## polar orthorhombic HfO$_2$ [Pca2$_1$, #29], (Y$_{Hf}$ + H$_{i}$) complex, charge +1, C1 symmetry, local vibrational mode: the 2nd highest of 2, a bend or wag of H across its bond to O
r2SCAN results
share of the mode's kinetic energy (on the defect's H): 0.93
share of the mode's kinetic energy (on an O 0.97 Å from the defect's H): 0.04

## β-Ga$_2$O$_3$, (Li$_{Ga}$ + Si$_{Ga}$) complex, charge -1, at a 4-fold site of Ga and a 6-fold site of Ga, C1 symmetry, local vibrational mode: the highest of 4, mainly a stretch of O-Si
r2SCAN results
share of the mode's kinetic energy (on an O 1.61 Å from the defect's Si): 0.57
share of the mode's kinetic energy (on the defect's Si): 0.38

## cubic CdTe, (P$_{Te}$ + V$_{Te}$) complex, charge +1, Cs symmetry, local vibrational mode: the 4th highest of 4 found about its light atoms, mostly of atoms other than the defect's P
r2SCAN results
remark: may lie within the host's longitudinal optical band
share of the mode's kinetic energy (on a Cd 2.46 Å from the defect's P): 0.14
share of the mode's kinetic energy (on a Cd 2.51 Å from the defect's P, the higher in share of 2 such): 0.10
share of the mode's kinetic energy (on a Cd 2.51 Å from the defect's P, the lower in share of 2 such): 0.10
share of the mode's kinetic energy (on a Cd 2.52 Å from the defect's P): 0.08
share of the mode's kinetic energy (on a nearby Te, the higher in share of 2 such): 0.07
share of the mode's kinetic energy (on a nearby Te, the lower in share of 2 such): 0.07

## wurtzite GaN [P6$_3$mc, #186], (As$_{N}$ + P$_{N}$) complex, charge +1, C1 symmetry, local vibrational mode: the 2nd highest of 3, in a phonon gap
r2SCAN results
share of the mode's kinetic energy (on the defect's P): 0.76
share of the mode's kinetic energy (on a Ga 2.22 Å from the defect's P, the higher in share of 2 such): 0.15
share of the mode's kinetic energy (on a Ga 2.22 Å from the defect's P, the lower in share of 2 such): 0.05
angle of the motion from the c axis (for the defect's P): 55 degrees

## zinc-blende InP, (C$_{P}$ + Si$_{In}$) complex, charge 0, C3v symmetry, local vibrational mode: the 2nd highest of 6 found about its light atoms, 2-fold degenerate
r2SCAN results
remark: further local modes may be missing
share of the mode's kinetic energy (on the defect's C): 0.89
share of the mode's kinetic energy (on the defect's Si): 0.06

## bixbyite Y$_2$O$_3$, (Al$_{Y}$ + Si$_{Y}$) complex, charge +1, C1 symmetry, local vibrational mode: the highest of 5, mainly a stretch of O-Si
r2SCAN results
share of the mode's kinetic energy (on an O 1.66 Å from the defect's Si): 0.46
share of the mode's kinetic energy (on the defect's Si): 0.45
share of the mode's kinetic energy (on an O 1.69 Å from the defect's Si): 0.05
angle of the motion from a ⟨110⟩ direction (for the defect's Si): 14 degrees

## zincite (ZnO), (N$_{O}$ + S$_{O}$) complex, charge +2, C1 symmetry, local vibrational mode: the highest of 4, shared by the defect's S and N
r2SCAN results
share of the mode's kinetic energy (on the defect's N): 0.71
share of the mode's kinetic energy (on the defect's S): 0.28
angle of the motion from the c axis (for the defect's N): 88 degrees

## 4H-SiC, (S$_{C}$ + N$_{i}$) complex, 4H polytype, charge -1, Cs symmetry, local vibrational mode: the only one
r2SCAN results
share of the mode's kinetic energy (on a Si 1.75 Å from the defect's N, the lower in share of 2 such): 0.03
angle of the motion from the c axis (for the defect's N): 90 degrees

## ZB GaAs, (N$_{As}$ + V$_{Ga}$) complex, charge -3, C3v symmetry, local vibrational mode: the highest of 2, 2-fold degenerate
r2SCAN results
share of the mode's kinetic energy (on the defect's N): 0.92
share of the mode's kinetic energy (on a Ga 1.93 Å from the defect's N, the highest in share of 3 such): 0.03
share of the mode's kinetic energy (on a Ga 1.93 Å from the defect's N, the 2nd highest in share of 3 such): 0.03
share of the mode's kinetic energy (on a Ga 1.93 Å from the defect's N, the 3rd highest in share of 3 such): 0.03

## 2H-WS$_2$ [P6$_3$/mmc, #194], (C$_{S}$ + C$_{S}$) complex, 2H polytype, at the measured lattice, charge -1, D3h symmetry, local vibrational mode: the 5th highest of 5, mostly of atoms other than the defect's C and C, in a phonon gap
r2SCAN results
share of the mode's kinetic energy (on a W 2.03 Å from the defect's C, the highest in share of 3 such): 0.27
share of the mode's kinetic energy (on a W 2.03 Å from the defect's C, the 2nd highest in share of 3 such): 0.27
share of the mode's kinetic energy (on a W 2.03 Å from the defect's C, the 3rd highest in share of 3 such): 0.25

## 2H-AlN, (Y$_{Al}$ + H$_{i}$) complex, charge +1, Cs symmetry, local vibrational mode: the 3rd highest of 4, a bend or wag of H across its bond to N
r2SCAN results
share of the mode's kinetic energy (on the defect's H): 0.78
share of the mode's kinetic energy (on an N 1.02 Å from the defect's H): 0.03
angle of the motion from the c axis (for the defect's H): 89 degrees

## cubic C [Fd$\bar{3}$m, #227], (C$_{i}$ + C$_{i}$) complex, charge -1, C1 symmetry, local vibrational mode: the 9th highest of 9 found about its light atoms, mostly of atoms other than the defect's C and C
r2SCAN results
share of the mode's kinetic energy (on a C 1.43 Å from the defect's C): 0.10
share of the mode's kinetic energy (on a C 1.36 Å from the defect's C): 0.08
share of the mode's kinetic energy (on a C 1.35 Å from the defect's C): 0.08
share of the mode's kinetic energy (on a C 1.42 Å from the defect's C): 0.04

## beta-Si3N4 [P63/m], Mg on Si's site next to Si on N's site, charge -1, C1 symmetry, local vibrational mode: the 5th highest of 6, mostly of atoms other than the defect's Mg, in a phonon gap
r2SCAN results
remark: the structure may be metastable in r2SCAN
share of the mode's kinetic energy (on an N 2.50 Å from the defect's Mg): 0.23
share of the mode's kinetic energy (on a nearby N): 0.20
share of the mode's kinetic energy (on an N 1.94 Å from the defect's Mg): 0.11
share of the mode's kinetic energy (on a nearby Si, the highest in share of 3 such): 0.10
share of the mode's kinetic energy (on a nearby Si, the 2nd highest in share of 3 such): 0.07
share of the mode's kinetic energy (on a nearby Si, the 3rd highest in share of 3 such): 0.03

## hexagonal La2O3 [P-3m1], F on O's site next to N on O's site, charge 0, at a 6-fold site of O and a 4-fold site of O, Cs symmetry, local vibrational mode: the only one
r2SCAN results
remark: may lie within the host's longitudinal optical band
share of the mode's kinetic energy (on the defect's N): 0.58
share of the mode's kinetic energy (on an O 3.08 Å from the defect's F, the higher in share of 2 such): 0.04
share of the mode's kinetic energy (on an O 3.08 Å from the defect's F, the lower in share of 2 such): 0.04
angle of the motion from the c axis (for the defect's N): 90 degrees

## 2H-WSe2 [P63/mmc], O on Se's site next to P on Se's site, 2H polytype, at the measured lattice, charge 0, C1 symmetry, local vibrational mode: the 5th highest of 7, mainly a stretch of W-P
r2SCAN results
share of the mode's kinetic energy (on the defect's P): 0.88
share of the mode's kinetic energy (on a W 2.06 Å from the defect's O): 0.08
angle of the motion from the c axis (for the defect's P): 69 degrees

## zinc-blende ZnS [F$\bar{4}$3m, #216], (V$_{S}$ + H$_{i}$) complex, charge +1, C2v symmetry, local vibrational mode: the 2nd highest of 3, a bend or wag of H across its bonds to Zn and Zn
r2SCAN results
share of the mode's kinetic energy (on the defect's H): 0.98
angle of the motion from a ⟨100⟩ direction (for the defect's H): 0 degrees